AuTlBr4 (space group C2/m, no. 12), nanosheet, layer count 4 by rVV10 -> EA 6.2 eV
NaRuO3 (space group C2/m) by TPSS -> electronic density of states near the Fermi level (within about 0.4 eV) 0.497 states/eV per atom
CsCNSe (space group Pnma, no. 62), (100) surface, film 8.1 angstroms in thickness by HSE -> computed band gap 4.6 eV
rock-salt SnTe (space group Fm-3m, no. 225), point defect Mg_Sn, 1 of 16 replaced by r²SCAN -> computed highest occupied to lowest unoccupied eigenvalue gap 0.109 eV
ordered InP0.25As0.25Sb0.5 (space group I-42m, no. 121), point defect Mg_In, 1 of 16 replaced by r²SCAN -> a-axis length 6.288 angstrom, lattice parameter c 12.48 angstrom, ⟨dNN⟩ (dopant site, 4-fold coordination) 2.691 angstrom, per-atom volume change ΔV/V0 -0.824 %
RbCrCl3 (space group C2/c), (100) surface, 12.0 Å film by r2SCAN+rVV10 (remark: not the ground state) -> total magnetic moment per atom 0.8 μB per atom
Sc4Au3Sn (space group R-3m, no. 166), point defect Ge_Sn, 1 of 4 replaced by HSE -> electronic density of states near the Fermi level (within about 0.4 eV) 0.437 states/eV per atom
Rb2InBiBr6 (space group R3, no. 146), point defect Ba_Rb (site 1 of 2), 1 of 6 replaced by DD-RSH-CAM -> computed highest occupied to lowest unoccupied eigenvalue gap 0.000 eV, total spin moment per cell 1 Bohr magnetons, largest on-site spin moment 0.423 Bohr magnetons
Y6As5S (space group C2/m), La substituting for Y (site 2 of 2), 1 in 18 by SevenNet-0 (machine-learned potential) -> substitution energy E_sub 0.0 eV
TaPd3 (space group Pmmn), (001) surface, 14.5 Å film by HSE -> E_vac − EF 4.8 eV
VRh3 (space group Pm-3m, no. 221) by MS-PBEl -> electronic density of states near the Fermi level (within about 0.4 eV) 0.614 states/eV per atom
ordered In0.2Al0.8P0.4As0.6 (space group I-4m2, no. 119) by GW (G0W0@r2SCAN) -> computed maximum gap around the Fermi energy 1.897 eV, computed highest occupied to lowest unoccupied eigenvalue gap 1.897 eV
Cr2Rh (space group Fd-3m), V substituting for Cr, 1 in 16 by PET-OMat-S (machine-learned potential) -> substitution energy E_sub -0.4 eV
ordered ZnIn2Se2.5S1.5 (space group Pm, no. 6) by LDA (remark: doubtful: it includes the strain energy of another functional's geometry) -> ΔH_mix relative to ZnIn2S4 (R3m) and ZnIn2Se4 (R3m) 0.144 meV atom⁻¹
Sr3BeN2O (space group P4/mmm, no. 123), point defect Ga_Be, 1 of 4 replaced by r2SCAN+rVV10 -> substitution energy E_sub 2.3 eV
YPtP (space group P-6m2, no. 187), (11-20) surface, film 6.1 angstroms in thickness by PET-MAD-S 1.6 (machine-learned potential) -> surface energy per unit area 1.5 J/m²
MgV4GaC2 (space group P-6m2, no. 187) by r2SCAN+D3(BJ)-ATM -> electronic density of states near the Fermi level (within about 0.2 eV) 0.540 states/eV per atom
ordered AlP0.25As0.25Sb0.5 (space group I-4, no. 82), point defect V_Al×, 40-atom supercell, elemental reference states by MACE-MPA-0 (machine-learned potential) -> E_f 2.1 eV
GeSi11 (space group P31m), neutral Li interstitial, 36-atom cell, Si-rich by mBEEF (remark: doubtful: it includes the strain energy of another functional's geometry) -> E_f 0.4 eV
LiAlSe2 (space group Pna21), (010) surface, 8.3 Å film by revTPSS -> EA 3.1 eV
WSTe, sheet by r²SCAN (remark: doubtful) -> EA 4.6 eV
ordered BeCu2Si0.5Ge0.5Se4 (space group Imm2, no. 44) by r²SCAN -> formation enthalpy -0.4 eV atom⁻¹
cubic BaSnO3 (space group Pm-3m), Hf substituting for Sn, 1 in 8 by HSE (remark: doubtful: it includes the strain energy of another functional's geometry) -> substitution energy E_sub -6.3 eV
WGeSi (space group I4mm, no. 107), point defect O_i×, 36-atom supercell, elemental reference states by r²SCAN -> E_f 1.6 eV
Sc2AsPO8 (space group Amm2, no. 38) by GGA-PBEsol -> volume 12 Å³ per atom
PtPd4Cu3 (space group Pmma), neutral Pd vacancy (site 2 of 2), 32-atom cell by BEEF-vdW -> electronic density of states near the Fermi level (within about 0.4 eV) 0.944 states/eV per atom
ordered Sn2CdTe2.5S0.5 (space group Cmmm, no. 65) by HISS (remark: doubtful: the cell and its end members may not have kept one structure) -> ΔH_mix relative to Sn2CdS3 (I4/mmm) and Sn2CdTe3 (I4/mmm) 19.11 meV atom⁻¹
La4AlGa3O12 (space group P-1) by GGA-PBEsol -> CBM effective mass 0.57 mₑ
Zr8ZnN4 (space group P-1, no. 2) by r2SCAN+D3(BJ)-ATM -> electronic density of states near the Fermi level (within about 0.4 eV) 0.543 states/eV per atom
Ca4Zn3Cu3Al2 (space group Pm, no. 6) by HSEsol -> volume 19 Å³ per atom
SrAl2As2 (space group P63/mmc, no. 194), (11-20) surface, film 8.0 angstroms in thickness by MACE-MPA-0 (machine-learned potential) -> surface energy per unit area 0.6 J/m²
c-Zr3N4 by r²SCAN -> computed maximum gap around the Fermi energy 1.006 eV, computed highest occupied to lowest unoccupied eigenvalue gap 1.006 eV; vs observed: band gap 1.6 eV (cubic (c-Zr3N4))